Calculations on Sn2HfRuO6 (P4/mmm) (at 4 GPa) with revPBE yield a net magnetic moment μ of 0.11 Bohr magnetons per atom.
With PBE+U, we obtain for Gd3SbO7 (Cmcm, orthorhombic) a net magnetic moment μ of 0.00 Bohr magnetons per atom.
With LDA, we obtain for Re4STe7 (P3m1, trigonal) (remark: doubtful) a net magnetic moment μ of 0.00 Bohr magnetons per atom.
Calculations on RuCo (P3m1) with r2SCAN yield a net magnetic moment μ of 0.83 Bohr magnetons per atom.